{"compound": "FePd3Pt5", "space_group": "Imm2", "system": "no spin", "method": "LDA", "N(E) within ~0.4 eV of EF [states/eV per atom]": 1.815}
{"compound": "orthorhombic Cr3WNb4N4", "space_group": "Amm2", "system": "-0.5% [100] uniaxial strain", "method": "HSE12", "N(E) within ~0.4 eV of EF [states/eV per atom]": 0.255}
{"compound": "monoclinic Zn6AuCuIr4", "space_group": "P2/m", "method": "r2SCAN", "N(E) within ~0.4 eV of EF [states/eV per atom]": 0.245, "total energy with respect to the C2/m-ordered phase [meV/atom]": -5.651}
{"compound": "tetragonal Cu4O3", "space_group": "I4_1/amd", "method": "r2SCAN", "remark": "doubtful: the average over energy may be far from the value at the Fermi level itself, and can even change the other way", "N(E) within ~0.4 eV of EF [states/eV per atom]": 0.173, "spin polarization near EF [%]": -7.75}
{"compound": "cubic GaW4Te4Se4", "space_group": "F-43m", "method": "LDA", "N(E) within ~0.4 eV of EF [states/eV per atom]": 0.609}
{"compound": "trigonal MoZrSi2C4", "space_group": "P3m1", "system": "P3m1-ordered, unlike-pair fraction 10%", "method": "r2SCAN", "remark": "doubtful: the average over energy may be far from the value at the Fermi level itself, and can even change the other way", "N(E) within ~0.4 eV of EF [states/eV per atom]": 0.265}
{"compound": "PdPtB", "space_group": "Pmn21", "method": "vdW-DF-cx", "N(E) within ~0.4 eV of EF [states/eV per atom]": 0.269}
{"compound": "rhombohedral Nb3HfO8", "space_group": "R-3m", "method": "optB86b-vdW", "N(E) within ~0.4 eV of EF [states/eV per atom]": 0.811}
{"compound": "Ag2AlO4", "space_group": "I41/a", "method": "PBEsol", "remark": "doubtful: the average over energy may be far from the value at the Fermi level itself, and can even change the other way", "N(E) within ~0.4 eV of EF [states/eV per atom]": 0.492}
{"compound": "cubic Ga3ZnAu2", "space_group": "Pn-3m", "method": "PBEsol+D3(BJ)", "remark": "doubtful", "N(E) within ~0.4 eV of EF [states/eV per atom]": 0.348}
{"compound": "triclinic C12H12Cl4AuN2", "space_group": "P-1", "system": "at 1 gigapascals", "method": "r2SCAN", "N(E) within ~0.4 eV of EF [states/eV per atom]": 0.112}
{"compound": "Sc2Hf2Pd9Pt3", "space_group": "C2/m", "method": "r2SCAN-L", "N(E) within ~0.4 eV of EF [states/eV per atom]": 0.474}
{"compound": "tetragonal Co2Ru10Mo3Ta", "space_group": "I4/mmm", "system": "at 2.5 gigapascals", "method": "PBEsol", "N(E) within ~0.4 eV of EF [states/eV per atom]": 0.973}
{"compound": "triclinic FeGa2Ag3SeS5", "space_group": "P1", "method": "PBEsol", "N(E) within ~0.4 eV of EF [states/eV per atom]": 0.317, "spin polarization near EF [%]": -3.73, "maximum atom-resolved spin moment [μB]": 3.302}
{"compound": "ZrTi6C2N5", "space_group": "Cm", "system": "-3% uniaxial strain along [010], other dimensions held", "method": "PBEsol", "N(E) within ~0.4 eV of EF [states/eV per atom]": 0.326, "energy relative to the unstrained structure [meV/atom]": 19.38, "uniaxial stress σ (positive in tension) [GPa]": -22.18}
{"compound": "orthorhombic InMo3Cr2V6", "space_group": "Immm", "method": "optB86b-vdW", "N(E) within ~0.4 eV of EF [states/eV per atom]": 0.848}
{"compound": "rhombohedral SnIn4Se8", "space_group": "R3m", "system": "+3% [1-100] uniaxial strain", "method": "LDA", "N(E) within ~0.4 eV of EF [states/eV per atom]": 0.378}
{"compound": "orthorhombic Mo3TiSe6Te2", "space_group": "Imm2", "system": "ε_biax = +0.75% in the (010) plane", "method": "r2SCAN+D3(BJ)", "N(E) within ~0.4 eV of EF [states/eV per atom]": 0.425, "energy relative to the unstrained structure [meV/atom]": 1.143, "mean in-plane normal stress in the tension-positive convention [GPa]": 1.290}
{"compound": "monoclinic Nb10Ta", "space_group": "C2/m", "system": "under biaxial strain of +1.5% in the (001) plane, other dimensions fixed", "method": "PBEsol", "N(E) within ~0.4 eV of EF [states/eV per atom]": 1.426, "energy relative to the unstrained structure [meV/atom]": 8.509, "mean in-plane normal stress in the tension-positive convention [GPa]": 5.689}
{"compound": "orthorhombic RuZrSi", "space_group": "Pnma", "method": "r2SCAN", "N(E) within ~0.4 eV of EF [states/eV per atom]": 0.434}
{"compound": "monoclinic SbAlPAs", "space_group": "Cm", "method": "PBEsol", "N(E) within ~0.4 eV of EF [states/eV per atom]": 0.193}
{"compound": "orthorhombic NiRuMo2Si2", "space_group": "Ima2", "method": "PBEsol", "N(E) within ~0.4 eV of EF [states/eV per atom]": 0.896, "total energy with respect to the R3m-ordered phase [meV/atom]": -8.971}
{"compound": "monoclinic ReW2TaS8", "space_group": "Cm", "system": "+2% axial strain along [001] at fixed cross-section", "method": "rev-vdW-DF2", "N(E) within ~0.4 eV of EF [states/eV per atom]": 0.372, "energy relative to the unstrained structure [meV/atom]": 4.357, "uniaxial stress σ (positive in tension) [GPa]": 3.971}
{"compound": "Ta4SeS11", "space_group": "Pm", "system": "+2% biaxial strain in the (010) plane, other dimensions held", "method": "LDA", "N(E) within ~0.4 eV of EF [states/eV per atom]": 0.216}
{"compound": "trigonal neptunium trihydride (NpH3)", "space_group": "P-3m1", "system": "ε_biax = +1.2% in the (0001) plane", "method": "r2SCAN", "N(E) within ~0.4 eV of EF [states/eV per atom]": 0.483, "energy relative to the unstrained structure [meV/atom]": 2.091, "mean in-plane normal stress in the tension-positive convention [GPa]": 2.424}
{"compound": "cubic GdLa6Se8", "space_group": "Fm-3m", "system": "under biaxial strain of -3.6% in the (001) plane, other dimensions fixed", "method": "HSE06", "N(E) within ~0.4 eV of EF [states/eV per atom]": 0.374, "spin polarization near EF [%]": 8.24, "maximum atom-resolved spin moment [μB]": 7.131, "energy relative to the unstrained structure [meV/atom]": 45.95, "mean in-plane normal stress in the tension-positive convention [GPa]": -7.740}
{"compound": "monoclinic Ni3Pt7", "space_group": "C2/m", "system": "NSP calculation", "method": "BEEF-vdW", "N(E) within ~0.4 eV of EF [states/eV per atom]": 1.768}
{"compound": "MgLaIrGe2", "space_group": "C2", "method": "r2SCAN+SOC", "N(E) within ~0.4 eV of EF [states/eV per atom]": 0.410}
{"compound": "rhombohedral BiAg6SbO8", "space_group": "R3", "system": "in the Ag6BiAsO8 lattice", "method": "revTPSS", "N(E) within ~0.4 eV of EF [states/eV per atom]": 0.334}
{"compound": "Ca3V2O7", "space_group": "I4/mmm", "method": "OFR2", "N(E) within ~0.4 eV of EF [states/eV per atom]": 0.294}
{"compound": "orthorhombic Sn2Pt5Ag5", "space_group": "Pmmm", "method": "HSE06", "N(E) within ~0.4 eV of EF [states/eV per atom]": 0.321}
{"compound": "TiWS2Se2", "space_group": "P-3m1", "system": "+1% biaxial strain in the (0001) plane", "method": "rVV10", "N(E) within ~0.4 eV of EF [states/eV per atom]": 0.320, "energy relative to the unstrained structure [meV/atom]": 2.591, "mean in-plane normal stress in the tension-positive convention [GPa]": 1.975}